Calculated properties

Mo6Nb (R-3m, #166), (11-20) facet / r²SCAN / E_vac − EF 4.5 eV
Cu2ZnGeTe4 (I-42m) / r2SCAN+rVV10 / average C_abs/V of a small sphere in water (λ = 400–700 nm) 7.5 μm² per μm³
AgCuSiTe4Zn (I-4, #82), temperature: 300, mass of: Ag, mass: 197.0 / Boltzmann equation in r2SCAN+rVV10, with Ag's mass set to 197 / wave-like tunneling fraction of the lattice thermal conductivity at room temperature from the Boltzmann transport equation in r2SCAN with the mass of one element altered 3.31 % / 4-phonon to total scattering rate ratio τ_4ph⁻¹/τ_tot⁻¹ for heat-carrying modes with one element's mass rescaled (phonon BTE, r2SCAN, 300 K) 15.0 % / phonon mean free path at 50% cumulative lattice thermal conductivity at room temperature (BTE, r2SCAN, one element's mass changed) 67.5 nm / κph,a (300 K, r2SCAN BTE, modified mass for one atomic species) 2.22 W m⁻¹ K⁻¹ / b-axis lattice thermal conductivity at room temperature (BTE, r2SCAN) with the atomic mass of one element changed 2.22 W m⁻¹ K⁻¹ / κL along c at room temperature (r2SCAN BTE, mass of one atomic species changed) 1.71 W m⁻¹ K⁻¹
ZnAl2GeN4 (I-42m), (102) surface / r²SCAN / surface energy σ 2.3 J/m2
AsNiO3 (P21/c, #14) / r2SCAN+U / B0 74 GPa
B3NbW (Cmcm, #63), (170) facet / r²SCAN / E_vac − EF 4.5 eV
AlAs3Ga2 (I-4m2, #119) / r²SCAN / formation energy from the elements -0.5 eV/atom
InScTe3 (R3m, #160), gap: own / MPB, on r2SCAN (remark: the shortest wavelength that was tried) / min. wavelength for anomalous dispersion (negative β2) in a waveguide 1580 nm
O8Sr6Zr (Fm-3m, #225) / r²SCAN / modulus of elasticity in shear 59 GPa / Young's modulus 145 GPa
Rb2PdO2 (Immm) / r²SCAN / LTC in the direction of easiest heat flow at room temperature from the phonon Boltzmann equation at the r2SCAN level 11.76 W m⁻¹ K⁻¹
GaO9P3 (Cc, #9) / r²SCAN / volume per atom 12 Å3/atom
Cu2GeS2Te2Zn (Pmn21, #31) / r2SCAN+rVV10 / calculated energy band gap 0.7 eV
Cu2MgSiTe4 (I-42m, #121) / r²SCAN / formation energy from the elements -0.3 eV/atom
ScCrTeO6 (P-31c) / Boltzmann equation in the hybrid HSE06 (remark: without scattering by spins) / ratio of maximum to minimum directional lattice thermal conductivity at room temperature from the Boltzmann transport equation with HSE06 1.44 / phonon thermal conductivity κph in the direction where it is lowest, from the Boltzmann equation with HSE06 at room temperature 10.52 W m⁻¹ K⁻¹ / directionally averaged HSE06 κL at room temperature 13.62 W m⁻¹ K⁻¹
Ni7Ta3 (P-1, #2) / r2SCAN+rVV10 / modulus of elasticity in shear 75 GPa / Young's modulus 204 GPa
Fe6SiTc (Cmmm, #65) / r²SCAN / volume per atom 12 Å3/atom